DFT results

According to MACE-MPA-0 (machine-learned potential), Pd<sub>3</sub>In<sub>2</sub>Sn<sub>3</sub> (R-3m) has a lowest optical phonon at the zone centre (negative if imaginary) of -71.26 cm⁻¹. According to DFT (r2SCAN), In<sub>4</sub>Ga<sub>3</sub>P<sub>5</sub>As<sub>2</sub> (R3m) has a density of states within about 0.4 eV of the Fermi level of 0.412 states/eV per atom. According to DFT (PBEsol), Ti<sub>2</sub>W<sub>7</sub> (P-3m1) (ε = +3.6% along [1-100], all other strain components zero) has a calculated band gap of 0.00 eV. At the hybrid DFT (HSE06) level, In2CoAu3Sn3 (P3m1) (remark: not the ground state) shows a volume of 23.2 Å³/atom. According to PET-OMAD-S (machine-learned potential), Ga3Al3P2Sb4 (Cm) has an elastic Debye temperature of 289.4 K. According to LAK, NaBiS<sub>2</sub> (sodium bismuth sulfide) (Cmmm) (remark: doubtful: it includes the strain energy of another functional's geometry) has an energy relative to the I41/amd order of -16.54 meV/atom. According to SOGGA, hexagonal yttrium disilicide has a density of states within about 0.2 eV of the Fermi level of 0.576 states/eV per atom and a mean Fermi velocity of 6.977 10⁵ m/s. According to DFT (PBEsol), YLuAg4O8 (I-4) has a volume of 12.2 Å³/atom.